Computed values

r²SCAN run on ZrB₂ (P6/mmm), added Ag atom, on a B site, having kicked out the B atom finished: magnetic moment of Ag = 0 μB, relaxation volume = 28.7 Å³, shortest Ag-B distance = 2.09 Å, shortest Ag-Zr distance = 2.67 Å